| formula | case | functional | remark | result |
|---|---|---|---|---|
| amorphous SiO2 with 1.4 free OH per nm² | ligand transfer O* + TaF5 → O-TaF4* + F*, which hands F to a top Si atom (originally bonded to 4 O), 1.45 nm² cell | r2SCAN+rVV10 | one patch of a glass that a learned potential made; the site is in a strained three-membered ring; the surface is metastable, as it has a lower form | ZPE correction to the activation energy from the adsorbed state 0.01 eV; ZPVE correction to the saddle-point energy relative to isolated reactants 0.04 eV; ΔZPE_ads (before reaction) 0.03 eV |
| dimer-reconstructed Si(100)-(2×1) surface with each dimer atom capped by one H | etch step Cl2(g) → Cl (held as an anion, near the surface but with no covalent bond to it) + Cl (on its neighbour Si), with the surface's Si-Si parted (the first reaction of Cl2 near the Si-Si back bond of (*Si)2(*SiH)SiCl), 1.18 nm² supercell | r2SCAN+rVV10 | a structure isn't fully relaxed | ZPE correction to the activation energy from the adsorbed state -0.02 eV; ZPVE correction to the saddle-point energy relative to isolated reactants -0.01 eV; ΔZPE_ads (before reaction) 0.01 eV; change in zero-point energy from the separated reactants to the product 0.01 eV |
| hydroxylated α-Al2O3(0001) surface bearing 15.3 bridging OH per nm² | reaction O-Zr(NEtMe)3* + H2O → O-Zr(NEtMe)2(OH)* + HNEtMe (co-reactant's ligand exchange; following O-H* + Zr(NEtMe)4 → O-Zr(NEtMe)3* + HNEtMe; the grafted Zr is bonded to one O and two OH of the surface), cell area 1.37 nm² | r2SCAN+rVV10 | the saddle covers only part of the step | ZPE correction to the activation energy relative to the adsorbed state -0.01 eV; change in zero-point energy from the separated reactants to the transition state 0.08 eV |